Boltzmann equation in r2SCAN+rVV10, with Mg's mass set to 112.4 gives Mg₂ZnTe₃ (space group Cc) (temperature: 300, mass of: Mg, mass: 112.4) a r2SCAN BTE 4ph share of heat-carrying phonon scattering at room temperature with mass substitution on one element of 15.4 %, a phonon MFP at 50% κ_L accumulation at room temperature from the r2SCAN BTE with the atomic mass of one element modified of 144.7 nm, a κ_L along a at room temperature (BTE, r2SCAN, one element's mass modified) of 6.17 W/m-K, a b-axis lattice thermal conductivity at room temperature (BTE, r2SCAN) with the atomic mass of one element changed of 5.56 W/m-K and a κ_ph ∥ c (300 K, phonon BTE, DFT-r2SCAN, modified mass for one element) of 6.08 W/m-K.